HSE run on a Ga vacancy near the interface of HfO2 on GaN(0001), 4.2 Å into the GaN from interface 2, the N face, (000-1), of GaN against HfO2, at a site bonded to 4 N (remark: one site in one model; a metastable level; the defect moves or rebonds away from this site; includes a wider rearrangement of the stack; this method missed its lab check; includes rebonding) finished: vertical level above valence band of GaN (charge +3 to +2) = 2.81 eV, relaxation energy after the vertical transition (charge +3 to +2) = 1.16 eV, vertical level above valence band of GaN (charge +2 to +3) = 0.10 eV, relaxation energy after the vertical transition (charge +2 to +3) = 1.55 eV, mass-weighted displacement ΔQ between the charge states (+3/+2) = 19.9 amu^½ Å
HSE run on vacant N site near the interface of Si3N4 on both polar faces of GaN, interface 2 between GaN (N face, (000-1)) and amorphous Si3N4, 2.2 Å into the Si3N4, 3 Si nearest neighbours (remark: one site in one model; one charge is only metastable; not converged with the cell's size; this method missed its lab check) finished: vertical level above valence band of GaN (charge 0 to +1) = 1.97 eV, relaxation energy after the vertical transition (charge 0 to +1) = 1.43 eV, mass-weighted displacement ΔQ between the charge states (+1/0) = 2.9 amu^½ Å
HSE run on Ga vacancy near the interface of an Al2SiO5 layer on a GaN(0001) substrate, interface 2: N-polar GaN(000-1) against Al2SiO5, site 1.5 Å into GaN with 4 N neighbours (remark: one site in one model; this method missed its lab check) finished: vertical level above valence band of GaN (charge -1 to -2) = 3.08 eV, relaxation energy after the vertical transition (charge -1 to -2) = 1.04 eV, vertical level above valence band of GaN (charge -2 to -1) = 1.30 eV, relaxation energy after the vertical transition (charge -2 to -1) = 0.74 eV, mass-weighted displacement ΔQ between the charge states (-1/-2) = 2.5 amu^½ Å
HSE run on interstitial H near the interface of pseudomorphic Al0.5Ga0.5N on GaN(0001), 2.7 Å into the GaN from interface 1, the Ga face, (0001), of GaN against Al0.5Ga0.5N, bonded to 1 N at charge +1, bonded to 3 Ga at charge -1 (remark: one site in one model; a metastable level; its depth differs with its charge; this method missed its lab check; includes rebonding) finished: vertical level above valence band of GaN (charge 0 to -1) = 3.10 eV, relaxation energy after the vertical transition (charge 0 to -1) = 1.11 eV, vertical level above valence band of GaN (charge -1 to 0) = 1.07 eV, relaxation energy after the vertical transition (charge -1 to 0) = 0.92 eV, mass-weighted displacement ΔQ between the charge states (0/-1) = 3.4 amu^½ Å
HSE run on N_O substitutional defect near the SiO2/GaN interface, polar-face model, 1.3 Å deep in a-SiO2 on Ga-face GaN (0001), interface 1, 1 Ga + 1 Si neighbours (remark: one site in one model; a metastable level; includes a wider rearrangement of the stack; this method missed its lab check; includes rebonding) finished: vertical level above valence band of GaN (charge +2 to +1) = 3.13 eV, relaxation energy after the vertical transition (charge +2 to +1) = 2.30 eV, mass-weighted displacement ΔQ between the charge states (+2/+1) = 18.6 amu^½ Å